Computed values

KGd(SO4)2 in P-1 by r²SCAN => E_VBM − E_VBM(opposite spin) 0.00 eV, E_CBM(opposite spin) − E_CBM 1.61 eV
C14H10CuN6O4 in Cc by r2SCAN+rVV10 => E_VBM − E_VBM(opposite spin) 0.48 eV, E_CBM(opposite spin) − E_CBM 1.29 eV